DFT results

Compound	Symmetry	Case	Functional	Remark	Result
AlMo5 intermetallic	Cmmm, no. 65	-	HSEsol	-	mean density of states in a window of roughly ±0.2 eV centred on EF 0.631 states/eV per atom
MgRh6Pt	C2/m	on the lattice of MgRh6Ni	r²SCAN	doubtful: the average over energy may be far from the value at the Fermi level itself, and can even change the other way	mean density of states in a window of roughly ±0.2 eV centred on EF 1.040 states/eV per atom
ordered Hf0.2Ti0.8N	I4/mmm, no. 139	+1.5% uniaxial strain along [110]	BEEF-vdW	-	mean density of states in a window of roughly ±0.2 eV centred on EF 0.444 states/eV per atom
FePt2Ni	P4/mmm	+1.5% biaxial strain in the (001) plane, other dimensions held	HISS	-	mean density of states in a window of roughly ±0.2 eV centred on EF 0.203 states/eV per atom; spin polarization near the Fermi level -31.20 %; maximum spin magnetic moment on a single atom 3.772 μ_B
ordered Ca2IrNiAl0.5Ga0.5	C2, no. 5	-	r²SCAN	-	mean density of states in a window of roughly ±0.2 eV centred on EF 0.519 states/eV per atom
SiSe2	P63/mmc, no. 194	-	HSE06+D3(BJ)	doubtful	mean density of states in a window of roughly ±0.2 eV centred on EF 0.296 states/eV per atom
IrCo2Ni2 intermetallic	C2/m, no. 12	-	vdW-DF2	-	mean density of states in a window of roughly ±0.2 eV centred on EF 1.486 states/eV per atom; spin polarization near the Fermi level -42.38 %; maximum spin magnetic moment on a single atom 1.682 μ_B
ZrCu2Sn intermetallic	P63/mmc, no. 194	-	r²SCAN	-	mean density of states in a window of roughly ±0.2 eV centred on EF 0.206 states/eV per atom
Au2Al3 intermetallic	P-3m1, no. 164	-	optB86b-vdW	-	mean density of states in a window of roughly ±0.2 eV centred on EF 0.284 states/eV per atom
Al4Sb3Se	Cmmm, no. 65	on the lattice of Sc4Sb3Se	r²SCAN	-	mean density of states in a window of roughly ±0.2 eV centred on EF 0.434 states/eV per atom
CoAl2	I4/mmm	-	MS-B86bl	-	mean density of states in a window of roughly ±0.2 eV centred on EF 0.533 states/eV per atom; Fermi velocity averaged over the Fermi surface 2.954 10⁵ m/s
titanium vanadium carbide Ti2V2C3	R3m, no. 160	+2% biaxial strain in the (0001) plane, other dimensions held	WC	-	mean density of states in a window of roughly ±0.2 eV centred on EF 0.535 states/eV per atom
cubic perovskite BaVO3	-	+1.5% uniaxial strain along [111]	LDA	-	mean density of states in a window of roughly ±0.2 eV centred on EF 0.337 states/eV per atom
titanium copper boride TiCuB	Cmcm, no. 63	-	r²SCAN-L	-	mean density of states in a window of roughly ±0.2 eV centred on EF 0.365 states/eV per atom; energy difference ΔE with respect to the P-3m1 phase -157.4 meV atom⁻¹
Sc5Ga4 intermetallic	C2/m, no. 12	-	LDA	-	mean density of states in a window of roughly ±0.2 eV centred on EF 0.716 states/eV per atom
WVTe4	Cmm2	-	OFR2	-	mean density of states in a window of roughly ±0.2 eV centred on EF 0.631 states/eV per atom